Formula & Space group & Functional & Debye temperature from elastic wave velocities [K] \\
\hline
La₃PSe₂ & C2/m, monoclinic & GGA-PBEsol & 284.0 \\